Simulation summary

Within r2SCAN+U+rVV10, the (10-14) surface of calcite-type FeBO3 (R-3c) is found to have a surface energy of 1.07 J/m2.